When In substituting for Mg (site 2 of 4) in Mg4Cd4Se5Te3 (Pm) (1 in 8) is calculated with DFT (PBEsol), the substitution energy is 2.07 eV.